Calculated properties

[r2SCAN+rVV10] As0.27Ge0.27S0.26Se0.2 glass (remark: a learned potential made the glass; this method failed its lab check; its conductivities tend to be low): κAF at 300 K = 0.181 W/m·K, thermal diffusivity at 300 K = 0.125 mm²/s
[r2SCAN+rVV10] B0.52C0.48 glass (2.981 g/cc) (remark: a learned potential made the glass; the glass is under strong stress; this method failed its lab check; its conductivities tend to be low): κAF at 300 K = 2.07 W/m·K, thermal diffusivity at 300 K = 0.791 mm²/s
[r2SCAN+rVV10] amorphous Zn61Sn39 oxide (remark: a learned potential made the glass; this method failed its lab check; its conductivities tend to be low): κAF at 300 K = 0.813 W/m·K, thermal diffusivity at 300 K = 0.307 mm²/s
[r2SCAN+rVV10] Si0.73Ca0.27O1.73 glass (remark: a learned potential made the glass; this method failed its lab check; its conductivities tend to be low): κAF at 300 K = 0.844 W/m·K, thermal diffusivity at 300 K = 0.444 mm²/s
[r2SCAN+rVV10] Se0.82Ge0.13Sb0.05 glass (remark: a learned potential made the glass; this method failed its lab check; its conductivities tend to be low): κAF at 300 K = 0.131 W/m·K, thermal diffusivity at 300 K = 0.102 mm²/s
[r2SCAN+rVV10] silicon-carbon-nitrogen-hydrogen glass (24 at.% Si, 31 at.% C, 28 at.% N and 17 at.% H, 2.138 g/cc) (remark: a learned potential made the glass; this method failed its lab check; its conductivities tend to be low): κAF at 300 K = 0.890 W/m·K, thermal diffusivity at 300 K = 0.503 mm²/s
[r2SCAN+rVV10] Hf0.74Si0.26O2 glass (remark: a learned potential made the glass; this method failed its lab check; its conductivities tend to be low): κAF at 300 K = 0.678 W/m·K, thermal diffusivity at 300 K = 0.293 mm²/s
[r2SCAN+rVV10] Ti0.62Ba0.19Si0.12Bi0.07O1.78 glass (remark: a learned potential made the glass; this method failed its lab check; its conductivities tend to be low): κAF at 300 K = 0.776 W/m·K, thermal diffusivity at 300 K = 0.347 mm²/s
[r2SCAN+rVV10] Si0.77Zr0.23Ox glass (remark: a learned potential made the glass; this method failed its lab check; its conductivities tend to be low): κAF at 300 K = 0.768 W/m·K, thermal diffusivity at 300 K = 0.424 mm²/s
[r2SCAN+rVV10] Hf0.61Nb0.34Si0.05O2.17 glass (remark: a learned potential made the glass; this method failed its lab check; its conductivities tend to be low): κAF at 300 K = 0.753 W/m·K, thermal diffusivity at 300 K = 0.321 mm²/s
[r2SCAN+rVV10] Ti0.75La0.25O1.88 glass (remark: a learned potential made the glass; this method failed its lab check; its conductivities tend to be low): κAF at 300 K = 0.959 W/m·K, thermal diffusivity at 300 K = 0.387 mm²/s
[r2SCAN+rVV10] Sn0.62In0.27Al0.11O1.81 glass (remark: a learned potential made the glass; this method failed its lab check; its conductivities tend to be low): κAF at 300 K = 0.801 W/m·K, thermal diffusivity at 300 K = 0.326 mm²/s
[r2SCAN+rVV10] Ge0.46Te0.3Sb0.19As0.05 glass (remark: a learned potential made the glass; this method failed its lab check; its conductivities tend to be low): κAF at 300 K = 0.171 W/m·K, thermal diffusivity at 300 K = 0.126 mm²/s
[r2SCAN+rVV10] Ta0.61Ti0.28Hf0.11O2.31 glass (remark: a learned potential made the glass; this method failed its lab check; its conductivities tend to be low): κAF at 300 K = 0.725 W/m·K, thermal diffusivity at 300 K = 0.314 mm²/s
[r2SCAN+rVV10] Sn0.59Zn0.41Ox glass (remark: a learned potential made the glass; this method failed its lab check; its conductivities tend to be low): κAF at 300 K = 0.818 W/m·K, thermal diffusivity at 300 K = 0.315 mm²/s
[r2SCAN+rVV10] silicon barium oxynitride glass (Ba/(Si+Ba) = 0.25, N/(N+O) = 0.51) (remark: a learned potential made the glass; this method failed its lab check; its conductivities tend to be low): κAF at 300 K = 0.680 W/m·K, thermal diffusivity at 300 K = 0.379 mm²/s
[r2SCAN+rVV10] In0.4Sn0.29Ge0.19Zn0.12O1.68 glass (remark: a learned potential made the glass; this method failed its lab check; its conductivities tend to be low): κAF at 300 K = 0.736 W/m·K, thermal diffusivity at 300 K = 0.300 mm²/s
[r2SCAN+rVV10] amorphous Si68H14O10N8 at 2.371 g/cm³ (remark: a learned potential made the glass; this method failed its lab check; its conductivities tend to be low): κAF at 300 K = 0.642 W/m·K, thermal diffusivity at 300 K = 0.352 mm²/s
[r2SCAN+rVV10] In0.5Si0.3W0.2O1.95 glass (remark: a learned potential made the glass; this method failed its lab check; its conductivities tend to be low): κAF at 300 K = 0.573 W/m·K, thermal diffusivity at 300 K = 0.266 mm²/s
[r2SCAN+rVV10] Al0.48Li0.35Si0.17O1.24 glass (remark: a learned potential made the glass; this method failed its lab check; its conductivities tend to be low): κAF at 300 K = 1.27 W/m·K, thermal diffusivity at 300 K = 0.534 mm²/s
[r2SCAN+rVV10] Se0.49Ge0.37Te0.14 glass (remark: a learned potential made the glass; this method failed its lab check; its conductivities tend to be low): κAF at 300 K = 0.153 W/m·K, thermal diffusivity at 300 K = 0.118 mm²/s
[r2SCAN+rVV10] silicon-nitrogen-hydrogen glass (40 at.% Si, 55 at.% N and 5 at.% H, 2.577 g/cc) (remark: a learned potential made the glass; the glass is under strong stress; this method failed its lab check; its conductivities tend to be low): κAF at 300 K = 1.26 W/m·K, thermal diffusivity at 300 K = 0.662 mm²/s
[r2SCAN+rVV10] silicon aluminum oxynitride glass (Al/(Si+Al) = 0.07, N/(N+O) = 0.35) (remark: a learned potential made the glass; this method failed its lab check; its conductivities tend to be low): κAF at 300 K = 1.05 W/m·K, thermal diffusivity at 300 K = 0.566 mm²/s
[r2SCAN+rVV10] Hf0.55Si0.34Al0.11O1.94 glass (remark: a learned potential made the glass; this method failed its lab check; its conductivities tend to be low): κAF at 300 K = 0.648 W/m·K, thermal diffusivity at 300 K = 0.291 mm²/s
[r2SCAN+rVV10] Zr0.57Al0.32Nb0.11O1.9 glass (remark: a learned potential made the glass; this method failed its lab check; its conductivities tend to be low): κAF at 300 K = 1.04 W/m·K, thermal diffusivity at 300 K = 0.415 mm²/s
[r2SCAN+rVV10] amorphous Si59Mg41 oxide (remark: a learned potential made the glass; this method failed its lab check; its conductivities tend to be low): κAF at 300 K = 1.02 W/m·K, thermal diffusivity at 300 K = 0.485 mm²/s
[r2SCAN+rVV10] SiN glass (atomic ratio Si:N = 42.9:57.1) (remark: a learned potential made the glass; this method failed its lab check; its conductivities tend to be low): κAF at 300 K = 1.53 W/m·K, thermal diffusivity at 300 K = 0.739 mm²/s
[r2SCAN+rVV10] amorphous As23Se61Te16 (remark: a learned potential made the glass; this method failed its lab check; its conductivities tend to be low): κAF at 300 K = 0.143 W/m·K, thermal diffusivity at 300 K = 0.111 mm²/s
[r2SCAN+rVV10] amorphous Si39Hf36Al25 oxide (remark: a learned potential made the glass; this method failed its lab check; its conductivities tend to be low): κAF at 300 K = 0.680 W/m·K, thermal diffusivity at 300 K = 0.321 mm²/s
[r2SCAN+rVV10] amorphous Sn57In20Ga14Al9 oxide (remark: a learned potential made the glass; this method failed its lab check; its conductivities tend to be low): κAF at 300 K = 0.808 W/m·K, thermal diffusivity at 300 K = 0.324 mm²/s
[r2SCAN+rVV10] Te0.58Ge0.24As0.1Sb0.08 glass (remark: a learned potential made the glass; this method failed its lab check; its conductivities tend to be low): κAF at 300 K = 0.138 W/m·K, thermal diffusivity at 300 K = 0.114 mm²/s
[r2SCAN+rVV10] Sn0.71Mg0.22Ga0.07O1.75 glass (remark: a learned potential made the glass; this method failed its lab check; its conductivities tend to be low): κAF at 300 K = 0.854 W/m·K, thermal diffusivity at 300 K = 0.338 mm²/s